With HISS, we obtain for an N vacancy near the interface of h-BN on monolayer MoS2 (1.8 Å into the h-BN from interface 1) (remark: one site in one model; shallow levels aren't counted; includes a wider rearrangement of the stack) a lowest-energy charge state throughout the monolayer MoS$_2$ gap of 1 e.
Calculations on an O dangling bond (backed by three Hf) with added H near the interface of amorphous HfO2 on monolayer MoS2 (d$_{int}$ = 1.5 Å (in a-HfO$_2$, from interface #2)) with HSE06+D3(BJ) (remark: one site in one model; shallow levels aren't counted; a lower structure may be missing) yield a lowest-energy charge state throughout the monolayer MoS$_2$ gap of 0.00 e.
Calculations on a complex of added H and an O dangling bond (two Al nearest neighbors) in the vicinity of the a-Al$_2$O$_3$/single-layer MoS$_2$ interface (d$_{int}$ = 1.3 Å (in a-Al$_2$O$_3$, from interface #1)) with HSE06+D3(BJ) (remark: one site in one model; shallow levels aren't counted; a lower structure may be missing) yield a lowest-energy charge state throughout the monolayer MoS$_2$ gap of 0.00 e.